B migration by the interstitial mechanism in TiSi2 in Fddd (with a the shortest axis and c the longest, at the highest saddle for diffusion within the (001) plane, B next to 3 Si and 1 Ti, host Si displaced off the lattice sites) was studied in r2SCAN meta-GGA, where its shortest B-Si distance equals 1.93 Å, its shortest B-Ti distance equals 2.22 Å, its distance of B from the nearest ideal Si site (a vacated one) equals 0.67 Å and its length of B's hop equals 2.40 Å. Al(N(CH<sub>3</sub>)<sub>2</sub>)2Cl → Al(N(CH<sub>3</sub>)<sub>2</sub>)Cl + N(CH<sub>3</sub>)<sub>2</sub> (all species adsorbed, RuAl(100), Al termination) was studied in rev-vdW-DF2 (remark: this method missed its lab check), where its activation barrier from the adsorbed reactant equals 1.01 eV and its energy of the transition state relative to the gas-phase reactant equals -2.17 eV. gaseous SbH2(vinyl) (name: dihydrido(vinyl)antimony) was studied in binary-encounter-Bethe (BEB) theory on Hartree-Fock orbitals with an ωB97M-V threshold (remark: not checked against measurements), where its total electron-impact ionization cross section at 70 eV equals 10.2 Å², its total electron-impact ionization cross section at 100 eV equals 9.58 Å², its total electron-impact ionization cross section at 200 eV equals 7.19 Å², its total electron-impact ionization cross section at 500 eV equals 4.04 Å² and its total electron-impact ionization cross section at 1000 eV equals 2.41 Å². Within PBE0-D3(BJ)//ωB97X-D3(BJ), the gas-phase dissociative ionization e⁻ + SnMe2(OH) → SnMe(OH)⁺ + CH3 + 2 e⁻ (remark: not checked against measurements) is found to have a thermochemical threshold energy at 0 K of 9.41 eV. An In atom (bonded to 5 O at 2.01 to 2.35 Å; 6.2 Å into the amorphous InGa3Zn2O8 from the interface) in a stack of a-Al<sub>2</sub>O<sub>3</sub>-coated a-InGa<sub>3</sub>Zn<sub>2</sub>O<sub>8</sub> was studied in r2SCAN ΔSCF on HSE06 geometries (remark: atoms' shifts narrowly missed their lab check; one small model of the interface), where its core-level In 3d binding-energy shift (relative to the mean line inside the amorphous InGa3Zn2O8) equals -0.07 eV. H2O adsorbed on a full inhibitor layer of butanethiol (bound by BuSH + OH* → C4H9S* + H2O; 5.6 per nm²) on Cu<sub>2</sub>O(100) with 5.6 bridging OH/nm² (model of native copper oxide) (A = 1.43 nm² per cell) was studied in rev-vdW-DF2//r2SCAN+rVV10 (remark: r2SCAN+rVV10 missed its lab check on layers' densities and losses), where its molecular adsorption energy (negative if bound) equals -0.12 eV. Al–Cl bond cleavage in Al(CH<sub>3</sub>CH(CH<sub>2</sub>)CH<sub>3</sub>)2Cl* to give Al(CH<sub>3</sub>CH(CH<sub>2</sub>)CH<sub>3</sub>)2* and Cl* on the Al-terminated (110) surface of Al<sub>3</sub>Ta was studied in optB88-vdW//rev-vdW-DF2 (remark: the same calculation in rev-vdW-DF2 missed its lab check; a pose with a barely broken bond is lower), where its activation barrier from the adsorbed reactant equals 0.37 eV. Within r2SCAN meta-GGA, an O atom (bonded to 2 Ga and 1 Zn at 1.78 to 1.98 Å) in a-InGaZnO<sub>4</sub> (low density, 4.75 g/cc) (defect-free, melt-quenched sample 7) (remark: such values missed their lab check; a learned potential made the glass; the sign means little, as η is near 1) is found to have a quadrupole coupling C_Q of ¹⁷O of -4.54 MHz and a field-gradient asymmetry η of 0.94. [TiF<sub>5</sub>(H<sub>2</sub>O)]⁻ + F⁻ = [TiF<sub>6</sub>]²⁻ + H<sub>2</sub>O (aqueous) was studied in PBE0-D3(BJ)/SMD//B3LYP-D4 with 12 explicit outer waters (remark: the same calculation in ωB97M-V/SMD missed its lab check; the method's mean absolute error on like measurements is 2.2 log units), where its log10 of the binding constant at 25 °C equals 1.3. Within transition-state theory with Eckart tunneling on ωB97M-V//ωB97X-D3(BJ), the gas-phase reaction Ru(EtCp)(dmpd) + Si(NH2)4 → Ru(NHSi(NH2)3)(EtCp) + Hdmpd (second reactant: a molecular model of an amino group; surface modeled: silicon nitride; Hdmpd: 2,4-dimethyl-1,3-pentadiene, dmpd: 2,4-dimethylpentadienyl) (remark: not checked against measurements) is found to have a log10 of the rate constant in cm³ molecule⁻¹ s⁻¹ (100 °C, high-pressure limit) of -31.3, a log10 of the rate constant in cm³ molecule⁻¹ s⁻¹ (200 °C, high-pressure limit) of -28.0, a log10 of the rate constant in cm³ molecule⁻¹ s⁻¹ (300 °C, high-pressure limit) of -25.9 and a log10 of the rate constant in cm³ molecule⁻¹ s⁻¹ (400 °C, high-pressure limit) of -24.4. a free-standing ZrO<sub>2</sub> slab (parent phase: polar orthorhombic Pca21, orientation: (100), cation layers: 6) (polar axis [001], H<sub>2</sub>O-covered surfaces (4 H<sub>2</sub>O/26 Å² each)) was studied in one-shot HSE06 on r2SCAN+rVV10 orbitals and geometries (remark: not checked against measurements; some molecules are loosely bound and turn easily; sensitive to the arrangement of H; the k-mesh can miss a band edge), where its electron affinity (from the bulk band edge, face with the higher vacuum level) equals 2.41 eV and its electron affinity (from the bulk band edge, face with the lower vacuum level) equals 0.85 eV. Within r2SCAN meta-GGA, Al substituting for Ti at the coincidence interface of C54 TiSi2(001) with Si-terminated 3C-SiC(111) (one solute atom per 0.59 nm², matched at 3:7 surface cells, rotated by 10.7°, SiC strained by 1.6% and 1%, with a the shortest axis and c the longest) (remark: not checked against measurements; an idealized interface, with no sites tried inside the SiC; includes a transfer of charge that parted faces wouldn't have) is found to have a free-surface segregation energy from a substitutional site in bulk TiSi2 (negative if bound) (solute on the SiC fracture surface) of -1.86 eV. An In atom (bonded to 5 O at 2.00 to 2.63 Å) in amorphous oxide with a metal composition of In:Ga:Zn = 4:1:1 (defect-free, melt-quenched sample 2) was studied in r2SCAN meta-GGA (remark: such values missed their lab check, which had only other elements; a learned potential made the glass), where its quadrupole coupling C_Q of ¹¹⁵In equals 171 MHz and its field-gradient asymmetry η equals 0.23. Within HSE06 hybrid DFT, a Si dangling bond (backed by three O) with added F near the interface of SiO2 on Si(001) (model 3) (d<sub>int</sub> = 3.6 Å (in a-SiO<sub>2</sub>, from interface #2)) (remark: one site in one model; the site was built around H, so may be tight; a lower structure may be missing; not checked against measurements) is found to have a binding energy (positive if bound) relative to a free F atom (charge 0 before and after) of 6.94 eV, a binding energy (positive if bound) relative to a free F atom (Fermi level at the VBM of Si) of 6.86 eV, a binding energy (positive if bound) relative to a free F atom (Fermi level at mid-gap of Si) of 6.94 eV and a binding energy (positive if bound) relative to a free F atom (Fermi level at the CBM of Si) of 6.94 eV. an adlayer of atomic Cl on Ir(111) (1.03 nm² cell) was studied in RPBE//rev-vdW-DF2, where its mean formation energy per adsorbate (9.7 per nm², against Cl2(g)) equals -0.90 eV, its mean formation energy per adsorbate (10.7 per nm², against Cl2(g)) equals -0.77 eV, its mean formation energy per adsorbate (11.6 per nm², against Cl2(g)) equals -0.66 eV and its mean formation energy per adsorbate (15.5 per nm², against Cl2(g)) equals -0.08 eV. wurtzite Al<sub>0.67</sub>Sc<sub>0.33</sub>N containing 4.17 at.% lutetium relative to total cations (cell and ions relaxed to zero stress, single Al<sub>30</sub>Sc<sub>16</sub>Lu<sub>2</sub>N<sub>48</sub> SQS cell) was studied in r2SCAN+rVV10, where its effective coordination number of N equals 3.8 and its mean bond length of N equals 1.956 Å. An O atom (bonded to 3 Al at 1.75 to 2.01 Å; 2.0 Å into the amorphous Al2O3 from the interface) in a stack of (100)-oriented orthorhombic Hf<sub>0.5</sub>Zr<sub>0.5</sub>O<sub>2</sub> on amorphous Al<sub>2</sub>O<sub>3</sub> was studied in PBEsol ΔSCF on HSE06 geometries (remark: atoms' shifts narrowly missed their lab check; one small model of the interface; the alloy is an ordered stand-in; includes this model's interface dipole), where its core-level O 1s binding-energy shift (relative to the mean line inside the orthorhombic Hf0.5Zr0.5O2) equals 0.32 eV, its initial-state part of the O 1s shift (relative to the mean line inside the orthorhombic Hf0.5Zr0.5O2) equals -0.49 eV and its final-state (screening) part of the O 1s shift (relative to the mean line inside the orthorhombic Hf0.5Zr0.5O2) equals 0.81 eV. Within B2GP-PLYP-D3(BJ)//ωB97X-D3(BJ), NH<sub>2</sub>⁻ formation via Rh atom loss upon electron attachment to gas-phase Rh(NH<sub>2</sub>) (remark: not checked against measurements; a ground state's spin is unsure; an atom's spin-orbit lowering may be too small) is found to have a thermochemical threshold energy at 0 K of 1.84 eV. Within HSE06 ΔSCF on r2SCAN+rVV10 geometries, an F atom (in CF2O; bonded to C; one of 2 alike) of reacted COF2 (turned into CHF2O2 (with OH from the slab, on Si)) on (101) surface of α-cristobalite SiO<sub>2</sub> with a single-silanol density of 4.9 nm⁻² (coverage 0.61 × 10¹⁴ cm⁻²) (remark: not checked against measurements; other products may be lower) is found to have a core-level F 1s binding-energy shift (relative to F bonded to C in gaseous COF2) of -2.56 eV. Within r2SCAN meta-GGA, an O atom (bonded to 1 In and 2 Ga; 3.98 Å from the defect) at an O vacancy holding two H (charge 0; as two H on metals; the missing O was bonded to 2 In and 1 Ga; nearest metals Ga at 1.9 Å, In at 2.1 Å, In at 2.2 Å, Ga at 3.6 Å and In at 3.7 Å) in amorphous oxide of In and Ga in the atomic ratio 1:1 (remark: such values missed their lab check; a learned potential made the glass) is found to have a quadrupole coupling C_Q of ¹⁷O of 5.08 MHz and a field-gradient asymmetry η of 0.43. Within rev-vdW-DF2, an ordered monolayer of the phosphonic acid C12H11O3P (R-PO(OH)2 → RPO3H* + H*, R = biphenyl-4-yl, H* on a surface anion) on pristine anatase TiO<sub>2</sub>(101) (remark: this kind of calculation missed its lab check; at one density or more, not every molecule is bonded to the surface; at one density or more, protons moved, so the layer isn't quite the equation's product) is found to have a packing density with the lowest energy per molecule (out of 2.58, 3.45 and 5.17) of 3.45 molecules/nm². the gas-phase dissociation GeCl3(dmp)⁺ → GeCl2(dmp)⁺ + Cl (dmp: 3-dimethylaminopropyl) was studied in ωB97M-V//ωB97X-D3(BJ) (remark: not checked against measurements), where its dissociation energy at 0 K equals 1.26 eV. Within r2SCAN+rVV10, the reaction Mg(C5H5)2(g) → MgC5H5* + C5H5* (dissociative adsorption; MgC5H5 goes to the Ga atom and C5H5 to the As atom) at two top atoms that surface each other across a trough (bare Ga and bare As) on clean GaAs(110) (1.35 nm² cell) is found to have a zero-point correction to the activation barrier (from an intermediate) of -0.02 eV, a zero-point correction to the transition-state energy (relative to the separated reactants) of -0.02 eV, a zero-point correction to the adsorption energy before reaction of 0.00 eV and a zero-point correction to the reaction energy (from the separated reactants to the product) of -0.01 eV. Within r2SCAN+rVV10, the reaction [S]* + SiH(NMe2)3 → NMe2* + [S]SiH(NMe2)2* (SiH(NMe2)3 = tris(dimethylamino)silane) at a full inhibitor layer of butanethiol (bound by BuSH → C4H9* + S* + ½ H2; 2.7 per nm²) on clean W(110) (A = 1.48 nm² per cell) (remark: an unconfirmed saddle) is found to have a reacting Si-S distance at the transition state of 2.52 Å, a reacting Si-N distance at the transition state of 2.63 Å and a reacting N-W distance at the transition state of 2.24 Å. Within HSE06 hybrid DFT, near-interfacial H_i defect in an a-Al<sub>2</sub>O<sub>3</sub>/a-SiO<sub>2</sub> stack (depth of 2.1 Å in amorphous Al<sub>2</sub>O<sub>3</sub> from interface 1, 1 O neighbor(s) in charge state +1, 2 Al neighbor(s) in charge state -1) (remark: one site in one model; its depth differs with its charge) is found to have a net spin moment (charge state -1) of 0.00 μB, a length of the H atom's shortest bond, to Al (charge state -1) of 1.684 Å and an intrinsic atomic orbital (IAO) charge of the H atom (charge state -1) of -0.28 e. Within RPBE + defect scattering theory, interstitial C in Ag in Fm-3m is found to have a residual resistivity in the dilute limit of 10.1 μΩ cm per at.%. Within scalar-relativistic r2SCAN, an isolated neutral Ge–Hg atom pair (pair potential normalized to the Coulomb repulsion of the bare nuclei, lowest electronic state obtained) (remark: not checked against measurements) is found to have a screening function (1.4 Å apart) of 0.00129, a screening function (1.5 Å apart) of 0.000878, a screening function (1.6 Å apart) of 0.000587, a screening function (1.8 Å apart) of 0.000239, a screening function (2 Å apart) of 6.95e-05 and a screening function (2.2 Å apart) of -9e-06. the reaction CH3NC(CH3)O* + O* → CH3NC(CH2)O* + OH* on Ru(10-11) was studied in RPBE//rev-vdW-DF2 (remark: the barrier may be too low, as DFT didn't follow the whole path), where its activation barrier from the separately adsorbed reactants equals 1.30 eV. Within detailed balance with unit sticking on rev-vdW-DF2, CH3N(CH3)CCH adsorbed on Al/Ni-terminated NiAl(110) (remark: this method missed its lab check on binding energies) is found to have a log10 of the desorption rate constant in s⁻¹ (200 °C) of -7.2, a log10 of the desorption rate constant in s⁻¹ (300 °C) of -2.8 and a log10 of the desorption rate constant in s⁻¹ (400 °C) of 0.3. Within ωB97X-D3(BJ), gaseous WCl5(OH2)⁻ (triplet, anion of: aquapentachlorotungsten) is found to have a zero-point energy of 0.864 eV. Within HSE06 hybrid DFT, an O atom (bonded to 3 Ga at 1.85 to 1.95 Å; 6.0 Å into the β-Ga2O3 from the interface) in a stack of amorphous SiO2 on β-Ga2O3(-201) (remark: one small model of the interface) is found to have an intrinsic-atomic-orbital (IAO) charge of O (ground state) of -0.76 e. A Mo dopant on an In site in InAl<sub>7</sub>N<sub>8</sub> in Cm, no. 8 (alloy with ordered site occupancies) was studied in DD-RSH-CAM, where its emission width at 300 K (electron capture at charge +2) equals 0.67 eV.